1. orthorhombic Cs6PtCl2 (Pnnm): r²SCAN+rVV10 intraband plasma frequency 0.50 eV, root-mean-square Fermi velocity 2.49 ×10⁵ m/s, product of resistivity and mean free path 521 ×10⁻¹⁶ Ω m², lowest free-carrier plasma energy 0.43 eV, plasma frequency along the direction where it is highest 0.60 eV, ρ × λ (best axis) 413 ×10⁻¹⁶ Ω m²
2. orthorhombic TiV5 (Cmmm): r2SCAN intraband plasma frequency 4.03 eV, root-mean-square Fermi velocity 2.59 ×10⁵ m/s, product of resistivity and mean free path 8.55 ×10⁻¹⁶ Ω m², lowest free-carrier plasma energy 3.70 eV, plasma frequency along the direction where it is highest 4.61 eV, ρ × λ (best axis) 6.41 ×10⁻¹⁶ Ω m²
3. orthorhombic TaNi2Te2 (Pnma): r²SCAN+rVV10 intraband plasma frequency 2.81 eV, root-mean-square Fermi velocity 3.56 ×10⁵ m/s, product of resistivity and mean free path 23.6 ×10⁻¹⁶ Ω m², lowest free-carrier plasma energy 0.56 eV, plasma frequency along the direction where it is highest 3.65 eV, ρ × λ (best axis) 14.1 ×10⁻¹⁶ Ω m²
4. tetragonal Sc2NbZn (P4/mmm): r2SCAN intraband plasma frequency 3.81 eV, root-mean-square Fermi velocity 3.74 ×10⁵ m/s, product of resistivity and mean free path 13.5 ×10⁻¹⁶ Ω m², lowest free-carrier plasma energy 3.12 eV, plasma frequency along the direction where it is highest 4.12 eV, ρ × λ (best axis) 11.8 ×10⁻¹⁶ Ω m²
5. monoclinic La2NiRu (P2_1/m): r2SCAN intraband plasma frequency 2.35 eV, root-mean-square Fermi velocity 3.63 ×10⁵ m/s, product of resistivity and mean free path 34.6 ×10⁻¹⁶ Ω m², lowest free-carrier plasma energy 1.70 eV, plasma frequency along the direction where it is highest 3.05 eV, ρ × λ (best axis) 22.0 ×10⁻¹⁶ Ω m²
6. cubic La12Co6In (Im-3): r2SCAN intraband plasma frequency 1.71 eV, root-mean-square Fermi velocity 1.90 ×10⁵ m/s, product of resistivity and mean free path 35.5 ×10⁻¹⁶ Ω m², current spin polarization 5 %
7. TiV6Ga (Amm2): r2SCAN intraband plasma frequency 2.45 eV, root-mean-square Fermi velocity 1.95 ×10⁵ m/s, product of resistivity and mean free path 17.4 ×10⁻¹⁶ Ω m², lowest free-carrier plasma energy 2.34 eV, plasma frequency along the direction where it is highest 2.63 eV, ρ × λ (best axis) 14.3 ×10⁻¹⁶ Ω m²
8. Ru2Ir (Cmcm): r2SCAN intraband plasma frequency 7.86 eV, root-mean-square Fermi velocity 6.45 ×10⁵ m/s, product of resistivity and mean free path 5.41 ×10⁻¹⁶ Ω m², lowest free-carrier plasma energy 6.80 eV, plasma frequency along the direction where it is highest 8.57 eV, ρ × λ (best axis) 4.44 ×10⁻¹⁶ Ω m²
9. tetragonal URuSb2 (P4/nmm): r2SCAN intraband plasma frequency 2.86 eV, root-mean-square Fermi velocity 3.25 ×10⁵ m/s, product of resistivity and mean free path 24.3 ×10⁻¹⁶ Ω m², lowest free-carrier plasma energy 1.62 eV, plasma frequency along the direction where it is highest 3.31 eV, ρ × λ (best axis) 19.2 ×10⁻¹⁶ Ω m²
10. tetragonal NbMnAu2 (P4/mmm): r2SCAN intraband plasma frequency 5.12 eV, root-mean-square Fermi velocity 5.55 ×10⁵ m/s, product of resistivity and mean free path 11.3 ×10⁻¹⁶ Ω m², lowest free-carrier plasma energy 2.79 eV, plasma frequency along the direction where it is highest 5.96 eV, ρ × λ (best axis) 8.57 ×10⁻¹⁶ Ω m²
11. rhombohedral ordered MnCo2Ge0.25Si0.75 (R-3m): r2SCAN intraband plasma frequency 4.44 eV, root-mean-square Fermi velocity 5.57 ×10⁵ m/s, product of resistivity and mean free path 14.6 ×10⁻¹⁶ Ω m², lowest free-carrier plasma energy 4.11 eV, plasma frequency along the direction where it is highest 4.59 eV, ρ × λ (best axis) 13.6 ×10⁻¹⁶ Ω m²
12. Sc2Ti3Sn4 (P21/c): r2SCAN intraband plasma frequency 1.93 eV, root-mean-square Fermi velocity 2.51 ×10⁵ m/s, product of resistivity and mean free path 36.1 ×10⁻¹⁶ Ω m², lowest free-carrier plasma energy 1.77 eV, plasma frequency along the direction where it is highest 2.03 eV, ρ × λ (best axis) 33.3 ×10⁻¹⁶ Ω m²
13. tetragonal YMg4Pd2 (P4_2/mnm): r2SCAN intraband plasma frequency 4.66 eV, root-mean-square Fermi velocity 5.87 ×10⁵ m/s, product of resistivity and mean free path 14.3 ×10⁻¹⁶ Ω m², lowest free-carrier plasma energy 4.21 eV, plasma frequency along the direction where it is highest 5.45 eV, ρ × λ (best axis) 11.0 ×10⁻¹⁶ Ω m²
14. cubic TiCoRhAl (F-43m): r2SCAN intraband plasma frequency 3.17 eV, root-mean-square Fermi velocity 3.98 ×10⁵ m/s, product of resistivity and mean free path 20.0 ×10⁻¹⁶ Ω m²
15. YNiP (P63/mmc): r2SCAN intraband plasma frequency 3.89 eV, root-mean-square Fermi velocity 4.25 ×10⁵ m/s, product of resistivity and mean free path 15.0 ×10⁻¹⁶ Ω m², lowest free-carrier plasma energy 2.78 eV, plasma frequency along the direction where it is highest 4.34 eV, ρ × λ (best axis) 12.8 ×10⁻¹⁶ Ω m²
16. monoclinic YPtZn3 (P2_1/m): r2SCAN intraband plasma frequency 4.57 eV, root-mean-square Fermi velocity 6.13 ×10⁵ m/s, product of resistivity and mean free path 15.7 ×10⁻¹⁶ Ω m², lowest free-carrier plasma energy 3.96 eV, plasma frequency along the direction where it is highest 5.09 eV, ρ × λ (best axis) 13.5 ×10⁻¹⁶ Ω m²
17. trigonal La2LuS3 (P-3m1): r2SCAN intraband plasma frequency 5.06 eV, root-mean-square Fermi velocity 6.88 ×10⁵ m/s, product of resistivity and mean free path 14.3 ×10⁻¹⁶ Ω m², lowest free-carrier plasma energy 4.82 eV, plasma frequency along the direction where it is highest 5.51 eV, ρ × λ (best axis) 12.9 ×10⁻¹⁶ Ω m²
18. HfRhAuZn (I-4m2): r2SCAN intraband plasma frequency 1.91 eV, root-mean-square Fermi velocity 4.66 ×10⁵ m/s, product of resistivity and mean free path 69.1 ×10⁻¹⁶ Ω m², lowest free-carrier plasma energy 1.90 eV, plasma frequency along the direction where it is highest 1.92 eV, ρ × λ (best axis) 59.1 ×10⁻¹⁶ Ω m²
19. tetragonal RhPtAg (P4/nmm): r2SCAN intraband plasma frequency 5.96 eV, root-mean-square Fermi velocity 5.31 ×10⁵ m/s, product of resistivity and mean free path 8.28 ×10⁻¹⁶ Ω m², lowest free-carrier plasma energy 4.67 eV, plasma frequency along the direction where it is highest 6.51 eV, ρ × λ (best axis) 6.72 ×10⁻¹⁶ Ω m²
20. tetragonal Ti2MoNi (P4/mmm): r2SCAN intraband plasma frequency 4.54 eV, root-mean-square Fermi velocity 3.69 ×10⁵ m/s, product of resistivity and mean free path 9.49 ×10⁻¹⁶ Ω m², lowest free-carrier plasma energy 3.80 eV, plasma frequency along the direction where it is highest 4.87 eV, ρ × λ (best axis) 7.95 ×10⁻¹⁶ Ω m²
21. rhombohedral Mg2Ni3Cu (R-3m): r2SCAN intraband plasma frequency 4.77 eV, root-mean-square Fermi velocity 4.04 ×10⁵ m/s, product of resistivity and mean free path 9.15 ×10⁻¹⁶ Ω m², lowest free-carrier plasma energy 4.58 eV, plasma frequency along the direction where it is highest 4.87 eV, ρ × λ (best axis) 8.66 ×10⁻¹⁶ Ω m²
22. tetragonal Sc2IrIn8 (P4/mmm): r2SCAN intraband plasma frequency 4.54 eV, root-mean-square Fermi velocity 7.00 ×10⁵ m/s, product of resistivity and mean free path 17.6 ×10⁻¹⁶ Ω m², lowest free-carrier plasma energy 3.59 eV, plasma frequency along the direction where it is highest 4.94 eV, ρ × λ (best axis) 15.3 ×10⁻¹⁶ Ω m²
23. Sr2Au6ZnAl (C2/m): r2SCAN intraband plasma frequency 4.18 eV, root-mean-square Fermi velocity 6.50 ×10⁵ m/s, product of resistivity and mean free path 19.4 ×10⁻¹⁶ Ω m², lowest free-carrier plasma energy 3.35 eV, plasma frequency along the direction where it is highest 4.59 eV, ρ × λ (best axis) 16.8 ×10⁻¹⁶ Ω m²
24. MnPtCr2O8 (Cmmm): r²SCAN+U intraband plasma frequency 1.47 eV, root-mean-square Fermi velocity 1.86 ×10⁵ m/s, product of resistivity and mean free path 45.7 ×10⁻¹⁶ Ω m², lowest free-carrier plasma energy 1.22 eV, plasma frequency along the direction where it is highest 1.85 eV, ρ × λ (best axis) 32.8 ×10⁻¹⁶ Ω m²